Calculated properties

Task: estimate the DFT-r2SCAN result for a neutral Te_i center in Y6ZnTe3S2 (C2/m, no. 12) (36-site supercell, all Δμ = 0 relative to the elemental phases) (remark: doubtful: a label or description may not fit the structure that was computed).
Answer: formation energy E_f 1.27 eV

Task: estimate the DFT-r2SCAN result for a (101)-oriented surface of Zr4CoGa intermetallic (P4/mcc, no. 124) (8.3 Å thick film).
Answer: mean density of states in a window of roughly ±0.2 eV centred on E_F 1.159 states/eV per atom

Task: estimate the GFN1-xTB (tight binding) result for Zr2Pt4S6AsSe5 (Cm, no. 8) (dopants far apart).
Answer: mean density of states in a window of roughly ±0.4 eV centred on E_F 0.374 states/eV per atom

Task: estimate the DFT-HSE06 result for a neutral V_Si center in Ru5Si3 (ruthenium silicide) (P6_3/mcm, no. 193) (32-site supercell).
Answer: mean density of states in a window of roughly ±0.4 eV centred on E_F 0.472 states/eV per atom

Task: estimate the DFT-HSE06 result for a (11-20)-oriented surface of Y4CuZn2Ga intermetallic (R-3m, no. 166) (12.4 Å thick film).
Answer: mean density of states in a window of roughly ±0.2 eV centred on E_F 0.614 states/eV per atom

Q: What does DFT-HSE06 give for a (100)-oriented surface of CuFeSb (copper iron antimonide) (P4/nmm, no. 129) (7.7 Å thick film)?
A: The mean density of states in a window of roughly ±0.2 eV centred on E_F is 0.190 states/eV per atom, the degree of spin polarisation around E_F is 30.58 % and the maximum atom-resolved spin moment is 3.258 μ_B.

Q: What does HSE12s give for a neutral Cu_Zn center in SrIrCuZn intermetallic (R3m, no. 160) (32-site supercell)?
A: The mean density of states in a window of roughly ±0.4 eV centred on E_F is 0.344 states/eV per atom.

Task: estimate the DFT (LDA) result for Ca2AuGa intermetallic (P4/mmm, no. 123).
Answer: computed energy gap 0.00 eV

Task: estimate the r2SCAN+SOC result for the (001) surface of ZrPdSb (Pnma) (4.0 Å film).
Answer: mean density of states in a window of roughly ±0.2 eV centred on E_F 1.107 states/eV per atom

Q: What does DFT-HSE06 give for a Sb_P center in BaMnP2Se8 (P-3, no. 147) (sublattice concentration 1/6)?
A: The total spin magnetic moment of the cell is 9 μ_B and the maximum atom-resolved spin moment is 3.817 μ_B.

Task: estimate the PET-OMat-S (machine-learned potential) result for Al substituting for Co (site 2 of 3) in La2Co3RuGe4 (C222) (1 in 9).
Answer: substitutional energy 0.20 eV

Q: What does DFT-HSE06 give for AgInSnSe4 (silver indium tin selenide) (Imma, no. 74)?
A: The computed energy gap is 0.68 eV.
Measurements on AgInSnSe4 (tetragonal) find a band gap of 0.94 eV.

Task: estimate the DFT-PBEsol result for a (010)-oriented surface of marcasite-type OsTe2 (12.8 Å thick film).
Answer: γ_surf 1.27 J m-2

Q: What does DFT-r2SCAN give for BaHg2AlGe (C2)?
A: The unit-cell parameter a is 6.570 Å, the unit cell dimension b is 11.83 Å, the unit-cell edge length c is 4.579 Å, the density ρ is 8.316 g cm⁻³, the mean distance to the closest neighbouring atom is 2.914 Å and the average distance d_avg from Hg to the 4 nearest atoms is 2.819 Å.

Q: What does DFT-PBEsol give for a neutral V_Co center in Sc2CoGa intermetallic (Fm-3m, no. 225) (32-site supercell, all Δμ = 0 relative to the elemental phases) (remark: not the ground state)?
A: The formation energy E_f is 0.83 eV.

Task: estimate the PET-MAD-S 1.6+D3(BJ) (machine-learned potential) result for Ti substituting for Nb (site 3 of 4) in Ta3Nb5P8 (Amm2) (1 in 10).
Answer: substitutional energy -0.50 eV

Q: What does DFT-r2SCAN give for a (11-20)-oriented surface of ordered Mg0.4Zn0.6S0.2Te0.8 (R3m, no. 160) (6.4 Å thick film)?
A: The γ_surf is 0.38 J m-2.

Q: What does DFT-r2SCAN give for a (101)-oriented surface of Ba5AgZn4 intermetallic (P4/mmm, no. 123) (11.8 Å thick film)?
A: The computed energy gap is 0.00 eV.

Q: What does DFT-r2SCAN give for Cu8Sb (copper antimonide) (I4/mmm, no. 139)?
A: The unit-cell parameter a is 7.802 Å, the unit-cell edge length c is 3.754 Å, the density ρ is 9.157 g cm⁻³, the mean distance to the closest neighbouring atom is 2.510 Å and the shortest interatomic distance is 2.470 Å.

Q: What does DFT-HSE06 give for a (010)-oriented surface of Cs2K2OsO4 (cesium potassium osmium oxide) (C2/m, no. 12) (6.4 Å thick film)?
A: The mean distance to the closest neighbouring atom is 2.272 Å, the distance between the top and bottom atomic planes of the slab is 4.782 Å and the shortest interatomic distance is 1.842 Å.

Q: What does DFT-r2SCAN give for Cu2HgSiTeS3 (Cm, no. 8) (remark: doubtful)?
A: The hole effective mass m_h* harmonically averaged over directions is 0.749 mₑ.

Q: What does DFT-PBEsol give for Ga substituting for Sn (site 1 of 2) in AuAg12Sn3 (Amm2) (1 in 6)?
A: The substitutional energy is 0.07 eV.

Task: estimate the HSE12s result for the (100) surface of RhPt8Pd2 (C2/m) (13.6 Å film) (remark: doubtful: it includes the strain energy of another functional's geometry).
Answer: γ_surf 1.73 J m-2

Q: What does DFT-r2SCAN give for a (110)-oriented surface of Fr2RbLuF6 (francium rubidium lutetium fluoride) (Fm-3m, no. 225) (6.8 Å thick film)?
A: The electron affinity χ is 1.18 eV.

Q: What does DFT-r2SCAN give for Ag3RhPt5 (Fmm2)?
A: The mean density of states in a window of roughly ±0.4 eV centred on E_F is 1.134 states/eV per atom, the modulus of rigidity (Hill average) is 60.36 GPa, the VRH Young's modulus is 164.3 GPa, the mixing enthalpy with respect to I4/mmm Rh4Pt5 and I4/mmm Ag4Pt5 is 55.41 meV atom⁻¹, the Poisson's ratio (Voigt–Reuss–Hill average) is 0.361 and the speed of sound (longitudinal, polycrystalline) is 4.097 km/s.

Q: What does rMS-RPBEl give for InB4Sb5 (Cm)?
A: The mean density of states in a window of roughly ±0.4 eV centred on E_F is 0.144 states/eV per atom.

Q: What does DFT-r2SCAN give for a (001)-oriented surface of Ca2LaCu4Ga2 intermetallic (C2/m, no. 12) (16.1 Å thick film)?
A: The mean distance to the closest neighbouring atom is 2.648 Å, the distance between the top and bottom atomic planes of the slab is 14.55 Å and the shortest interatomic distance is 2.420 Å.

Task: estimate the DFT-r2SCAN result for a (100)-oriented surface of TaIr intermetallic (Pmma, no. 51) (6.9 Å thick film).
Answer: mean distance to the closest neighbouring atom 2.701 Å, distance between the top and bottom atomic planes of the slab 4.639 Å and shortest interatomic distance 2.654 Å

Q: What does DFT-r2SCAN give for a (11-20)-oriented surface of VCo2Si3 (vanadium cobalt silicide) (R3m, no. 160) (7.5 Å thick film)?
A: The mean density of states in a window of roughly ±0.2 eV centred on E_F is 0.595 states/eV per atom.

Task: estimate the mBEEF result for a Pt_Pd center in ZrPd2O6 (zirconium palladium oxide) (P-31m, no. 162) (sublattice concentration 1/6) (remark: doubtful: it includes the strain energy of another functional's geometry).
Answer: substitutional energy -0.06 eV

Task: estimate the DFT-PBEsol result for Ba3In2Bi4 intermetallic (C2/m, no. 12).
Answer: compression modulus 29 GPa

Task: estimate the r2SCAN+D3(BJ)-ATM result for a Sn_Sb center in La2Cd2PSbO2 (P4mm, no. 99) (sublattice concentration 1/4) (remark: doubtful).
Answer: total spin magnetic moment of the cell 0.333 μ_B and maximum atom-resolved spin moment 0.060 μ_B